compound & system & theory & remark & Rice-Wang change in the work of separation per solute atom (negative if embrittling) (solute at its most stable site on either fracture surface) [eV] & change in the work of separation per area (solute at its most stable site on either fracture surface) [J/m²] \\
\hline
grain-boundary Mg in bcc W, S3 (111)[1-10] symmetric tilt boundary & 0.70 nm² per solute atom & r2SCAN & only its sign was checked against measurements & -1.58 & -0.36 \\